First-principles data

Q: What does r2SCAN give for PtAg<sub>3</sub> [I4/mmm]?
A: The Debye temperature from elastic constants is 227.0 K.

Q: What does HSE06 give for ScCu<sub>2</sub>Al<sub>3</sub> [P6/mmm] (at the lattice parameters of YCu<sub>2</sub>Al<sub>3</sub>)?
A: The calculated E<sub>g</sub> is 0.00 eV.

Q: What does PBEsol give for mercury sulfide (HgS) [P3m1]?
A: The ΔE<sub>f</sub> is -0.18 eV per atom.
When HgS (phase not stated) is measured, the formation enthalpy is -58.2 kJ/mol (298 K).

Task: estimate the HSE06 result for Cd<sub>4</sub>Zn<sub>2</sub>S<sub>3</sub>Te<sub>3</sub> [Cm] (+1% biaxial (001) strain at constant perpendicular cell length).
Answer: average nearest-neighbour interatomic distance 2.558 Å, shortest S–neighbor distance in the first coordination shell 2.445 Å and maximum distance from S to its first-shell neighbors 2.613 Å